DFT results

## trigonal Sn2MoS3Te3 [No. 156]
rVV10 results
c33: 42.77 GPa
c44: 8.35 GPa
Poisson's ratio (Voigt–Reuss–Hill average): 0.342

## tetragonal SrCoSi [No. 129]
PBEsol results
c33: 35.92 GPa
c44: 20.53 GPa
Poisson's ratio (Voigt–Reuss–Hill average): 0.201
polycrystalline longitudinal sound velocity: 4.277 km/s
polycrystalline transverse sound velocity: 2.616 km/s
elastic Debye temperature θD: 307.3 K

## tetragonal LaRh2Pd4 [No. 139]
HSE06 results
c33: 258.8 GPa
c44: 55.63 GPa
Poisson's ratio (Voigt–Reuss–Hill average): 0.361
polycrystalline longitudinal sound velocity: 4.522 km/s
polycrystalline transverse sound velocity: 2.111 km/s
elastic Debye temperature θD: 275.4 K

## tetragonal Ir3Ge [No. 140]
PBEsol results
c33: 499.2 GPa
c44: 112.6 GPa
max. Γ phonon freq. (computed cell): 292.3 cm^-1
Poisson's ratio (Voigt–Reuss–Hill average): 0.324
polycrystalline longitudinal sound velocity: 5.005 km/s
polycrystalline transverse sound velocity: 2.554 km/s

## hexagonal SrIr3B2 [No. 191]
PBEsol results
c33: 478.9 GPa
c44: 130.0 GPa
direction-averaged Drude plasma frequency: 3.993 eV
in-plane Drude plasma frequency: 4.018 eV
unscreened plasma frequency along c: 3.944 eV
direction-averaged resistivity scaling figure of merit (ρ0λ): 22.10 10⁻¹⁶ Ω m²

## tetragonal Zr2VAuN [No. 123]
PBEsol results
c33: 394.0 GPa
c44: 73.42 GPa
Poisson's ratio (Voigt–Reuss–Hill average): 0.311
polycrystalline longitudinal sound velocity: 5.613 km/s
polycrystalline transverse sound velocity: 2.938 km/s
elastic Debye temperature θD: 392.9 K

## rhombohedral ordered CdIn1.5Ga0.5O4 [No. 166]
PBEsol results
c33: 219.8 GPa
c44: 43.42 GPa
Poisson's ratio (Voigt–Reuss–Hill average): 0.351
polycrystalline longitudinal sound velocity: 5.524 km/s
polycrystalline transverse sound velocity: 2.650 km/s
elastic Debye temperature θD: 375.1 K

## Hf4GaPb [I422]
HSE06 results
c33: 237.7 GPa
c44: 85.44 GPa
Poisson's ratio (Voigt–Reuss–Hill average): 0.244
polycrystalline longitudinal sound velocity: 4.156 km/s
polycrystalline transverse sound velocity: 2.419 km/s
elastic Debye temperature θD: 287.5 K

## ZrTiRh [P4/nmm]
HSE06 results
c33: 206.1 GPa
c44: 85.91 GPa
Poisson's ratio (Voigt–Reuss–Hill average): 0.308
polycrystalline longitudinal sound velocity: 5.720 km/s
polycrystalline transverse sound velocity: 3.011 km/s
elastic Debye temperature θD: 389.2 K

## trigonal ordered Hf1.5Zr0.5CS [No. 156]
PBEsol results
c33: 350.6 GPa
c44: 162.2 GPa
Poisson's ratio (Voigt–Reuss–Hill average): 0.214
polycrystalline longitudinal sound velocity: 5.995 km/s
polycrystalline transverse sound velocity: 3.614 km/s
elastic Debye temperature θD: 486.6 K

## tetragonal V3Mo2Pd [No. 123]
PBEsol results
c33: 372.9 GPa
c44: 45.48 GPa
direction-averaged Drude plasma frequency: 4.021 eV
in-plane Drude plasma frequency: 4.026 eV
unscreened plasma frequency along c: 4.009 eV
direction-averaged resistivity scaling figure of merit (ρ0λ): 10.88 10⁻¹⁶ Ω m²

## 2H-zinc selenide, at 4 GPa
PBEsol results
c33: 145.1 GPa
c44: 22.39 GPa
Poisson's ratio (Voigt–Reuss–Hill average): 0.350
polycrystalline longitudinal sound velocity: 4.587 km/s
polycrystalline transverse sound velocity: 2.201 km/s
elastic Debye temperature θD: 266.1 K
experiment: ZnSe (F-43m) at ambient pressure: longitudinal speed of sound = 4.27 km/s (298 K), transverse speed of sound = 2.46 km/s, Debye temperature = 275 K (low-temperature limit); ZnSe (sphalerite, F-43m) at ambient pressure: Poisson's ratio = 0.28 (CVD material)